Calculated properties

Task: estimate the PBEsol result for MoTi₃Si₄ (Pmm2, No. 25).
Answer: electronic density of states near the Fermi level (within about 0.2 eV) 0.514 states/eV per atom, polycrystalline shear modulus in the Voigt-Reuss-Hill approximation 79.49 GPa, Young's modulus E in the Hill approximation 204.5 GPa, VRH Poisson's ratio 0.286, polycrystalline longitudinal sound velocity 7.257 km s⁻¹ and S-wave velocity of the polycrystalline material 3.970 km s⁻¹

Q: What does r2SCAN give for PbWF₆ (R3̄, No. 148)?
A: The formation energy is -2.4 eV per atom.

Task: estimate the r2SCAN+D3(BJ) result for WRu₃Si₄ (R3, No. 146).
Answer: formation energy -0.5 eV per atom

Task: estimate the r2SCAN result for SrMgZn₂ (Amm2, No. 38).
Answer: volumetric mass density 4.040 g cm⁻³, nearest-neighbor distance averaged over all atoms 2.761 Å, length of lattice vector a 4.294 Å, lattice constant b 3.961 Å, length of lattice vector c 11.73 Å and ⟨d_NN⟩ (Sr site, 7-fold coordination) 3.249 Å

Task: estimate the MS2 result for TaRhGe (F4̄3m, No. 216).
Answer: atomic volume 17 Å³ per atom

Q: What does r2SCAN give for Pb₅GeSn₄ (I4̄m2, No. 119) (under 4 GPa) (remark: without LO-TO splitting)?
A: The ω_max(Γ) is 194 cm⁻¹.

Q: What does r2SCAN+D3(BJ) give for AgHSe (Aem2, No. 39) (biaxial ε_∥ = +2%, (100) plane) (remark: without LO-TO splitting)?
A: The ω_max(Γ) is 2350 cm⁻¹.

Task: estimate the r2SCAN result for Pt₂CuZn (P4/mmm, No. 123).
Answer: calculated band-gap energy 0.0 eV

Task: estimate the r2SCAN result for TaPd₅ (Cmmm, No. 65) ((010) in-plane biaxial strain of +2.4%, no out-of-plane cell relaxation).
Answer: nearest-neighbor distance averaged over all atoms 2.743 Å, shortest Ta nearest-neighbour distance 2.731 Å and d_max from Ta to its first coordination shell 2.865 Å

Q: What does HSE06 give for NaAgZnS₂ (P3m1, No. 156)?
A: The calculated band-gap energy is 0.8 eV.

Task: estimate the rVV10 result for NbPt₃S₈ (P3̄m1, No. 164).
Answer: second-order elastic constant C33 36.49 GPa, second-order elastic constant C44 16.48 GPa and VRH Poisson's ratio 0.291

Task: estimate the rMS-RPBEl result for V₄NiPd (Cmmm, No. 65) (biaxial ε_∥ = -3%, (001) plane).
Answer: electronic density of states near the Fermi level (within about 0.2 eV) 1.017 states/eV per atom

Q: What does AM05 give for Ti₄AgAl₅ (P4/mmm, No. 123)?
A: The electronic density of states near the Fermi level (within about 0.2 eV) is 0.752 states/eV per atom.

Q: What does r2SCAN+D3(BJ)+SOC give for HfZr2Rh6Ga3 (Immm) (at 7.5 GPa)?
A: The atomic volume is 15 Å³ per atom.

Task: estimate the LDA result for CsRbNaAlH₆ (F4̄3m, No. 216) (biaxial ε_∥ = +1%, (001) plane).
Answer: atomic volume 14 Å³ per atom

Task: estimate the PBEsol result for Co₂SnSi₂ (P3̄m1, No. 164).
Answer: electronic density of states near the Fermi level (within about 0.2 eV) 0.404 states/eV per atom, polycrystalline shear modulus in the Voigt-Reuss-Hill approximation 50.62 GPa, Young's modulus E in the Hill approximation 137.4 GPa, second-order elastic constant C11 201.2 GPa, second-order elastic constant C12 123.2 GPa and second-order elastic constant C13 122.2 GPa

Task: estimate the r2SCAN result for RhPdZnAl (P4mm) (+1.5% uniaxial strain along [110]).
Answer: avg. transverse strain ε_T -0.426 %

Task: estimate the HSE06 result for PdPbF6 (R-3) (+2% biaxial strain in the (0001) plane, other dimensions held) (remark: doubtful: it relaxed to a cell whose proportions differ from the given one's by over 8%; without LO-TO splitting).
Answer: ω_max(Γ) 573 cm⁻¹

Q: What does HSE06+D3 give for 3R-molybdenum diselenide (+0.5% [11̄00] uniaxial strain)?
A: The lowest zone-center optical phonon frequency (negative if imaginary) is 177.5 cm⁻¹.

Q: What does PBEsol give for Ba₄Tl₃InAs₄ (Cm, No. 8) (remark: without LO-TO splitting)?
A: The ω_max(Γ) is 154 cm⁻¹.

Task: estimate the PET-OMat-S (machine-learned potential) result for NbW₄MoC₆ (P6̄m2, No. 187).
Answer: polycrystalline shear modulus in the Voigt-Reuss-Hill approximation 235.1 GPa, Young's modulus E in the Hill approximation 576.5 GPa, second-order elastic constant C11 637.2 GPa, second-order elastic constant C12 192.9 GPa, second-order elastic constant C13 165.4 GPa and second-order elastic constant C33 855.6 GPa

Q: What does PBEsol give for Ag2SnSSe2 (Cmc21)?
A: The atomic volume is 26 Å³ per atom.

Q: What does HISS give for indium (In) (I4/mmm, No. 139) (-2% [001] uniaxial strain)?
A: The electronic density of states near the Fermi level (within about 0.2 eV) is 0.376 states/eV per atom and the average v_F is 17.67 10⁵ m/s.

Q: What does HSE06 give for Cd₃ZnTe₃S (Pmm2, No. 25)?
A: The calculated band-gap energy is 1.2 eV.

Task: estimate the GAM result for HfMoNiSi₂ (I4̄m2, No. 119).
Answer: atomic volume 14 Å³ per atom

Q: What does HSE06 give for NbPt (Amm2, No. 38) (remark: without LO-TO splitting)?
A: The ω_max(Γ) is 216 cm⁻¹.

Task: estimate the optB88-vdW result for Nb₂Ru (P3̄m1, No. 164).
Answer: atomic volume 17 Å³ per atom

Q: What does r2SCAN give for Au3Ag (Pmm2)?
A: The length of lattice vector a is 2.919 Å, the lattice constant b is 4.803 Å, the length of lattice vector c is 4.992 Å, the volumetric mass density is 16.58 g cm⁻³, the nearest-neighbor distance averaged over all atoms is 2.889 Å and the shortest Au nearest-neighbour distance is 2.887 Å.

Q: What does HSE06 give for CaZn₂GaSi (I4̄m2, No. 119)?
A: The electronic density of states near the Fermi level (within about 0.2 eV) is 0.173 states/eV per atom.

Task: estimate the PBEsol result for Cu₂InGaTe₄ (I4̄, No. 82) (remark: without LO-TO splitting).
Answer: ω_max(Γ) 269 cm⁻¹

Q: What does r2SCAN give for RbKAg2Se2 (P4mm) (remark: doubtful)?
A: The static k value is 13.

Q: What does PET-OMat-S (machine-learned potential) give for CsLiCdS₂ (I4̄m2, No. 119)?
A: The formation energy is -1.1 eV per atom.